## ordered MoSe$_{0.5}$Te$_{1.5}$ [Pm, #6], isolated sheet, 1 monolayer
rVV10 results
density of states within about 0.2 eV of the Fermi level: 0.292 states/eV per atom

## Ag$_2$ZnF$_5$ [Cmcm, #63], (110) slab, 8.0 Å thick layer
PBEsol results
work function: 6.62 eV

## CsNa2H2F [Immm], (010) surface, 9.2 Å film
HSE06 results
surface energy: 0.20 J/m2

## ordered SnS$_{1.5}$Se$_{0.25}$Te$_{0.25}$ [R3m, #160]
PBEsol results
volume: 24.6 Å³/atom

## Zr$_4$CO [Pnc2, #30], $\mathrm{V_{Zr}}^{0}$ center (next to 2 C and 1 O), 24 atoms per supercell
r2SCAN+SOC results
density of states within about 0.4 eV of the Fermi level: 0.667 states/eV per atom

## fluorite-type PtSn$_2$, $\mathrm{Cu_{Pt}}$ center, 12.5% Cu substitution
HSE06 results
density of states within about 0.4 eV of the Fermi level: 0.277 states/eV per atom

## Ba$_3$FeTa$_2$O$_9$ [P$\bar{3}$m1, #164]
r2SCAN results
density of states within about 0.4 eV of the Fermi level: 0.172 states/eV per atom
spin polarisation near the Fermi level: -99.94 %
largest spin moment on one atom: 3.678 μB

## Li$_2$ScSbS$_4$ [P2/m, #10]
HSE06 results
formation energy: -1.30 eV/atom

## BaPt4Al4, (101) film, about 8 Å thick (on the ordered crystal's own axes), with In for the outermost Al
HSE06 results
work function: 4.23 eV

## AuGaTe$_3$ [P$\bar{1}$, #2], (010) slab, 12.8 Å thick layer
HSE06 results
computed band gap: 0.37 eV

## Pb$_2$CdS$_3$ [P$\bar{3}$m1, #164], $\mathrm{Cd_{Pb}}^{0}$ center, 24-atom supercell, referenced to the pure elements
HSE06 results
remark: doubtful: it includes the strain energy of another functional's geometry
formation energy: 0.02 eV

## YScIr [Pnma, #62], (001) slab, 12.8 Å thick layer
r2SCAN results
work function: 3.03 eV

## RuO2 [P42/mnm], Zr substituting for Ru, 25% Zr
r2SCAN results
density of states within about 0.4 eV of the Fermi level: 0.613 states/eV per atom

## ordered HfSnS$_{2.5}$Se$_{1.5}$ [P3m1, #156], $\mathrm{Hf_{i}}^{0}$ center, 48-atom supercell, referenced to the pure elements
r2SCAN+D3(BJ)-ATM results
remark: doubtful
formation energy: -1.11 eV

## Nb$_2$MoCrN$_4$ [Pm, #6], $\mathrm{V_{N}}^{0}$ center (next to 3 Cr and 3 Nb), 32 atoms per supercell
HSE12 results
net spin moment of the cell: 0.102 μB
largest spin moment on one atom: 2.984 μB

## ScIrCoB$_2$ [I$\bar{4}$m2, #119]
LDA results
density of states within about 0.4 eV of the Fermi level: 0.483 states/eV per atom

## InSnAu$_4$Sb$_2$Bi$_4$ [Pm, #6]
PBEsol results
formation energy: -0.06 eV/atom

## AgInSe2O8 [C2/m], N substituting for O (site 2 of 3), 1 in 32
r2SCAN results
substitution energy: 4.37 eV

## In4GaAs2Sb3 [I-4m2], neutral Ga-on-In antisite (next to 4 Sb), 30-atom cell
r2SCAN results
mean outward shift of the defect site's first shell of neighbours: -0.138 Å
largest shift of a host atom: 0.140 Å

## BaAgSb [P$\bar{6}$m2, #187], $\mathrm{Sn_{Sb}}$ center (site 2 of 2), site fraction 1/12
LDA results
remark: doubtful: it includes the strain energy of another functional's geometry
substitution energy: 0.83 eV

## TaRu3 [P63/mmc]
r2SCAN+D3(BJ)-ATM results
density of states within about 0.2 eV of the Fermi level: 1.129 states/eV per atom

## HfWTi$_2$O$_8$ [P$\bar{4}$m2, #115], $\mathrm{Nb_{W}}$ center, site fraction 1/4
HSE06 results
remark: doubtful
substitution energy: -3.72 eV

## h-boron nitride, $\mathrm{Pb_{B}}$ center, site fraction 1/24
LDA+U results
net spin moment of the cell: 1 μB
largest spin moment on one atom: 0.131 μB

## TaNbN [P2$_1$/m, #11]
HSE12 results
computed band gap: 0.00 eV

## Y$_5$SiSe$_5$ [C2/m, #12], (100) slab, 6.1 Å thick layer
HSE12 results
remark: doubtful: it includes the strain energy of another functional's geometry
surface energy: 1.31 J/m2

## Sr$_4$CaBi$_2$O$_2$ [P4/mmm, #123]
r2SCAN results
density: 5.502 g/cm³
mean distance to the nearest neighbour: 2.668 Å
lattice constant a: 5.073 Å
lattice constant c: 9.859 Å
mean distance from Sr to its 2 nearest neighbours: 2.575 Å
mean distance from Ca to its 2 nearest neighbours: 2.248 Å

## Zn2In2S5 [R3m], P substituting for S (next to 1 Zn), 1 in 20
LDA results
remark: doubtful: the moment doesn't fit the electron count, so bands are partly filled on this k-mesh
net spin moment of the cell: 0.561 μB
largest spin moment on one atom: 0.248 μB

## LiAuS$_2$ [C2/m, #12], (100) slab, 13.4 Å thick layer
HSE06 results
remark: doubtful: two programs disagree under PBEsol
shortest distance between two atoms: 2.350 Å

## CaScCuS2Te [Cmcm], neutral Cu vacancy, 36-atom cell, from the pure elements
SevenNet-0 (machine-learned potential) results
formation energy: 0.37 eV

## Li4UO5 [I4/m], (110) surface, 18.9 Å film
TASK results
electron affinity: 2.88 eV

## UIr$_2$Si$_2$ [P4/nmm, #129], (100) slab, 6.1 Å thick layer
HSE06 results
remark: not the ground state
computed band gap: 0.00 eV
experimental value: bulk UIr2Si2 (CaBe2Ge2 type, P4/nmm): band gap 0 eV (a metal, no gap)

## NbNiGe [Pnma, #62], (100) slab, 6.2 Å thick layer
optB86b-vdW results
computed band gap: 0.00 eV